DFT results

Q: What does r²SCAN give for ScSe3Y in Pnma, orthorhombic (T = 300 K)?
A: The intragranular κ_lat along the a axis (grain size 100 nm) is 1.5 W/m-K, the single-grain lattice thermal conductivity κl (b axis, 100 nm grain) is 1.4 W/m-K and the lattice thermal conductivity κL of an individual 100 nm crystallite along the c axis is 1.2 W/m-K.

Q: What does r²SCAN give for Mg15O16Zn in P4/mmm, tetragonal (T = 600 K)?
A: The intragranular κ_lat along the a axis (grain size 100 nm) is 8.8 W/m-K, the single-grain lattice thermal conductivity κl (b axis, 100 nm grain) is 8.8 W/m-K and the lattice thermal conductivity κL of an individual 100 nm crystallite along the c axis is 8.5 W/m-K.

Task: estimate the r²SCAN result for chalcopyrite As2BeSn in I-42d, tetragonal (T = 300 K).
Answer: intragranular κ_lat along the a axis (grain size 100 nm) 9.3 W/m-K, single-grain lattice thermal conductivity κl (b axis, 100 nm grain) 9.3 W/m-K and lattice thermal conductivity κL of an individual 100 nm crystallite along the c axis 7.6 W/m-K

Q: What does r²SCAN+rVV10 give for Ba2S3Zn in Pnma, orthorhombic (T = 600 K)?
A: The intragranular κ_lat along the a axis (grain size 100 nm) is 0.92 W/m-K, the single-grain lattice thermal conductivity κl (b axis, 100 nm grain) is 1.1 W/m-K and the lattice thermal conductivity κL of an individual 100 nm crystallite along the c axis is 0.80 W/m-K.